Computed values

Q: What does DFT-PBEsol give for amorphous solid Ti30Si45N25 (melt-quenched) (remark: a learned potential made the glass)?
A: The N–N distance of closest approach is 2.51 Å, the shortest N–Ti distance is 1.87 Å, the shortest N–Si distance is 1.69 Å, the Ti–Ti distance of closest approach is 2.66 Å, the shortest Ti–Si distance is 2.40 Å and the Si–Si distance of closest approach is 2.30 Å.

Task: estimate the DFT-PBEsol result for amorphous solid Ta72Al18N10 (melt-quenched) (remark: a learned potential made the glass).
Answer: N–N distance of closest approach 2.91 Å, shortest N–Al distance 1.95 Å, shortest N–Ta distance 1.99 Å, Al–Al distance of closest approach 2.50 Å, shortest Al–Ta distance 2.51 Å and Ta–Ta distance of closest approach 2.52 Å

Task: estimate the DFT-PBEsol result for amorphous Ir72Ta18N10 (melt-quenched) (remark: a learned potential made the glass).
Answer: N–N distance of closest approach 2.51 Å, shortest N–Ta distance 1.97 Å, shortest N–Ir distance 1.96 Å, Ta–Ta distance of closest approach 3.03 Å, shortest Ta–Ir distance 2.48 Å and Ir–Ir distance of closest approach 2.46 Å

Task: estimate the DFT-PBEsol result for amorphous solid Mo36Si54N10 (melt-quenched) (remark: a learned potential made the glass).
Answer: N–N distance of closest approach 2.43 Å, shortest N–Mo distance 1.92 Å, shortest N–Si distance 1.70 Å, Mo–Mo distance of closest approach 2.48 Å, shortest Mo–Si distance 2.33 Å and Si–Si distance of closest approach 2.31 Å

Q: What does DFT-PBEsol give for amorphous solid Mo60N15O25 (melt-quenched) (remark: a learned potential made the glass)?
A: The N–N distance of closest approach is 2.61 Å, the shortest N–O distance is 2.39 Å, the shortest N–Mo distance is 1.90 Å, the O–O distance of closest approach is 2.39 Å, the shortest O–Mo distance is 1.90 Å and the Mo–Mo distance of closest approach is 2.23 Å.

Q: What does DFT-PBEsol give for amorphous solid Ti36Al54N10 (melt-quenched) (remark: a learned potential made the glass)?
A: The N–N distance of closest approach is 2.53 Å, the shortest N–Ti distance is 1.92 Å, the shortest N–Al distance is 1.91 Å, the Ti–Ti distance of closest approach is 2.44 Å, the shortest Ti–Al distance is 2.51 Å and the Al–Al distance of closest approach is 2.48 Å.